First-principles data

1. α-cristobalite SiO2(101) with 4.9 single silanols per nm², reaction O-Mn(iPr-amd)* + H2S → O-Mn(SH)* + HiPr-amd (co-reactant's ligand exchange; following O-H* + Mn(iPr-amd)2 → O-Mn(iPr-amd)* + HiPr-amd; the grafted Mn is bonded to one O and one OH of the surface; iPr-amd = N,N'-diisopropylacetamidinato), 1.63 nm² cell: transition-state theory on rev-vdW-DF2//r2SCAN+rVV10 (remark: r2SCAN+rVV10 missed its lab check on barriers; a barrierless path may exist; a lower path may exist; the products lie above the transition state) log10 of the rate of crossing the barrier in s⁻¹ (from the gas at 1 Torr, per free site, 100 °C) 4.5, log10 of the rate of crossing the barrier in s⁻¹ (from the gas at 1 Torr, per free site, 200 °C) 3.9, log10 of the rate of crossing the barrier in s⁻¹ (from the gas at 1 Torr, per free site, 300 °C) 3.6, log10 of the rate of crossing the barrier in s⁻¹ (from the gas at 1 Torr, per free site, 400 °C) 3.4, log10 of the rate constant of crossing the barrier in s⁻¹ (from the adsorbed state, 100 °C) 9.8, log10 of the rate constant of crossing the barrier in s⁻¹ (from the adsorbed state, 200 °C) 10.3
2. otherwise hydrogen-terminated Ge(110) surface, reaction GeH3Cl(g) → GeH3* + Cl* (dissociative adsorption) at two bonded surface atoms (bare Ge and bare Ge), 1.36 nm² cell: transition-state theory on HSE06-D3(BJ)//r2SCAN+rVV10 (remark: r2SCAN+rVV10 missed its lab check on barriers) log10 of the rate of crossing the barrier in s⁻¹ (from the gas at 1 Torr, per free site, 300 °C) 2.5, log10 of the rate of crossing the barrier in s⁻¹ (from the gas at 1 Torr, per free site, 400 °C) 2.4, log10 of the rate of crossing the barrier in s⁻¹ (from the gas at 1 Torr, per free site, 500 °C) 2.3, log10 of the rate constant of crossing the barrier in s⁻¹ (from the adsorbed state, 300 °C) 8.7, log10 of the rate constant of crossing the barrier in s⁻¹ (from the adsorbed state, 400 °C) 9.2, log10 of the rate constant of crossing the barrier in s⁻¹ (from the adsorbed state, 500 °C) 9.5